Simulation summary

Formula  Space group  Functional  Result
Ti2FeB2  Cmmm  r²SCAN  states at the Fermi level per eV per atom of its element (Ti 3d) 0.55; states at the Fermi level per eV per atom of its element (Fe 3d) 0.69; states at the Fermi level per eV per atom of its element (B 2p) 0.093
Bi12Pd4Ba  Im-3, cubic  r²SCAN+rVV10  colour CIELAB (L*) 83; colour CIELAB (a*) 3; colour CIELAB (b*) 3; colour CIELAB (C*) 4
TiRhLaO6  C2, monoclinic  HSE  computed band gap 1.7 eV
Ca3Se2S  Immm, orthorhombic  r²SCAN+rVV10  elastic constant (C11) 107 GPa; elastic constant (C12) 20.5 GPa; elastic constant (C13) 43.0 GPa; elastic constant (C22) 129 GPa; elastic constant (C23) 20.4 GPa; elastic constant (C33) 107 GPa